DFT results

We ran optB86b-vdW on r²SCAN geometries on Ir diffusion by exchange with a vacancy in orthorhombic TiSi2 (titanium silicide) in Cmcm (on the Si site, paired with a V_Si, axes a < c < b) (remark: not checked against measurements; activation energies built on it missed their lab check) and found that its migration barrier within the (010) plane is 1.16 eV, its upper bound on the barrier to 3D long-range migration, Em is 2.44 eV and its maximum saddle-point energy of the dopant-moving jumps, with the lowest dopant–vacancy pair as zero is 1.16 eV. When Pt diffusing interstitially in hexagonal TaN (tantalum nitride) in P-62m is calculated with r2SCAN (remark: not checked against measurements), the energy barrier for migration parallel to [001] is 3.23 eV, the upper bound on the barrier to 3D long-range migration, Em is 4.06 eV, the energy cost of the true interstitial over the most stable form, where it replaces a host atom on its site is 1.82 eV and the diffusion barrier between interstitial sites, excluding paths that rest on a host atom's site is 2.04 eV. We ran PBEsol on r²SCAN geometries on Cr diffusing interstitially in hexagonal HfB2 (hafnium boride) in P6/mmm (remark: not checked against measurements) and found that its migration barrier within the (001) plane is 1.25 eV, its activation energy for migration in three dimensions is 1.49 eV, its energy cost of the true interstitial over the most stable form, where it replaces a host atom on its site is 0.67 eV and its diffusion barrier between interstitial sites, excluding paths that rest on a host atom's site is 0.58 eV. We ran optB86b-vdW on r²SCAN geometries on Sb migration by the interstitial mechanism in NiSi in Pnma (axes b < a < c) (remark: not checked against measurements) and found that its energy barrier for migration parallel to [010] is 1.82 eV, its activation energy for migration in three dimensions is 2.29 eV and its dissolution energy of Sb at the rate-limiting saddle point (reference: bulk antimony) is 6.38 eV. When Si diffusion by exchange with a vacancy in cubic NbC (niobium carbide) in Fm-3m (Nb-site substitutional–vacancy pair, vacancy also on the Nb site) is calculated with r2SCAN (remark: not checked against measurements; activation energies built on it missed their lab check), the activation energy for migration in three dimensions is 3.91 eV and the maximum saddle-point energy of the dopant-moving jumps, with the lowest dopant–vacancy pair as zero is 1.10 eV.